First-principles data

compound, symmetry, system, method, remark, result
CoNi3Si8, Pm-3m, -2.25% uniaxial strain along [110], DFT (LDA), -, "density of states within about 0.4 eV of the Fermi level 0.171 states/eV per atom; energy relative to the unstrained cell 4.618 meV/atom; uniaxial stress, positive in tension -5.186 GPa"
Al6RhSr, #123, -, DFT-PBEsol, -, volume 19.4 Å³ per atom
CdMgK2Sb2, #115, -, DFT-r2SCAN, -, calculated smallest direct gap 0.805 eV
B7NP6, #119, -, DFT-r2SCAN, -, calculated smallest direct gap 0.758 eV
Na2KSbSe3S, #8, -, DFT-HSE06, -, calculated smallest direct gap 2.248 eV
Zn2CaBaSi2, #164, keeping the BaCaZn2Ge2 lattice, PET-OMAD-S (machine-learned potential), -, lowest optical phonon at the zone centre (negative if imaginary) 81.83 cm⁻¹
Cd3MgBa2Ge4, #21, -, DFT-HSE06, -, volume 25.0 Å³ per atom
In3MgBa2, #8, -0.75% equibiaxial strain in (001), DFT-r2SCAN, -, longest distance from Ba to its first shell of neighbours 4.441 Å; strain normal to the (001) plane 0.431 %
SrLa2SnO6, R3, -, DFT-HSE06, -, calculated band gap 5.10 eV
half-Heusler PdScSb, #216, "(001) in-plane biaxial strain of +1.5%, no out-of-plane cell relaxation", vdW-DF-C09, -, "energy relative to the unstrained cell 6.907 meV/atom; mean in-plane stress, positive in tension 3.389 GPa"
GaN (gallium nitride), #160, -0.8% equibiaxial strain in (0001), Tersoff (force field), -, "energy relative to the unstrained cell 1.944 meV/atom; mean in-plane stress, positive in tension -3.453 GPa"
PdPtNb2, #139, -, DFT-PBEsol, -, density of states within about 0.2 eV of the Fermi level 0.691 states/eV per atom; mean Fermi velocity 5.522 10⁵ m/s; shear modulus (Hill average) 105.1 GPa; Young's modulus (Hill average) 274.3 GPa; elastic constant C11 300.3 GPa; elastic constant C12 220.6 GPa
YRhIn2, Cmcm, -, DFT-HSE06, doubtful, density of states within about 0.2 eV of the Fermi level 0.450 states/eV per atom
Pt2ScSi2, #139, keeping the ScNi2Si2 lattice, DFT-HSE06, -, density of states within about 0.2 eV of the Fermi level 0.325 states/eV per atom
half-Heusler CoVSb, -, at 2.5 GPa, DFT (LDA), -, lowest optical phonon at the zone centre (negative if imaginary) 233.9 cm⁻¹
Ti4CoPd, Cmmm, -, DFT-PBEsol, -, elastic Debye temperature 424.9 K